Computed values

crystal & space group & case & theory & remark & average DOS within approximately ±0.4 eV of the Fermi level [states/eV per atom] \\
\hline
Sn$_{3}$La$_{4}$ & I$\bar{4}$3d & Ca-for-La substitution (CaLa), doped with 6.25% calcium & hybrid DFT (HSE06) & doubtful & 0.395 \\